- Rh2Co [P-3m1], (10-10) surface, 9.1 Å film: HSE calculated bandgap energy 0.0 eV
- SrPd₂GaSn [P4/nmm, tetragonal], neutral vacant palladium site (4-fold site), 30-atom cell: MS0 electronic density of states near the Fermi level (within about 0.4 eV) 0.513 states/eV per atom
- ordered Bi₃Sb₂Se₀.₅S₀.₅ [C2/m, monoclinic]: GGA-PBEsol mean atomic volume 29 Å³/atom
- CaRu2Ga3 [Cmcm]: r²SCAN electronic density of states near the Fermi level (within about 0.4 eV) 0.541 states/eV per atom